DFT-r2SCAN gives the (01-11) face of NaLi$_{3}$S$_{2}$ (space group P-3m1, #164) an E$_{vac}$ − E$_{VBM}$ of 4.70 eV. DFT-HSE06 predicts that beryllium phosphorus nitride (BeP$_{2}$N$_{4}$) (space group I-42d, #122) has a HSE06 Young's modulus of 454 GPa, a shear modulus of 186.9 GPa and a B of 266 GPa. r2SCAN+rVV10 predicts that the (21-31) face of arsenic(V) fluoride (AsF$_{5}$) (space group P6$_{3}$/mmc, #194) has a surface energy γ of 0.11 J/m2. DFT-r2SCAN gives silver aluminum oxide (AgAlO$_{2}$) (space group C2/m, #12) an enthalpy of formation of -2.02 eV per atom. r2SCAN+U gives Sr$_{4}$NiO$_{5}$ (space group Pmmm, #47) an enthalpy of formation of -2.63 eV per atom. Experiment gives WB2 (hexagonal) a density of 12.75 g/cm³. DFT-r2SCAN gives WB2 (space group R-3m) a crystallographic density D$_{x}$ of 11.92 g/cm3, an E$_{coh}$ of 7.13 eV per atom and a total DOS at the Fermi energy of 0.107 per eV per atom. r2SCAN+rVV10 gives CdInBiTe (space group Cmmm, #65) a mean atomic volume of 38.3 Å3/atom. r2SCAN+rVV10 gives Cu2SnPS4F (space group P21) a crystallographic density D$_{x}$ of 4.18 g/cm3, a decomposition energy (negative if stable) of 37 meV per atom and an E$_{coh}$ of 3.87 eV per atom. r2SCAN+rVV10 gives Y$_{2}$Te$_{2}$S (space group Fddd, #70) a mean atomic volume of 31.1 Å3/atom. DFT-r2SCAN predicts that CaMnNbN$_{3}$ (space group Cc, #9) has a total magnetic moment per atom of 0.00 μ_B/atom. DFT-r2SCAN predicts that FeSi$_{3}$ (space group P2/m, #10) has an enthalpy of formation of -0.13 eV per atom. DFT-r2SCAN predicts that Sr$_{3}$PtC$_{2}$ (space group R3m, #160) has an enthalpy of formation of -0.21 eV per atom.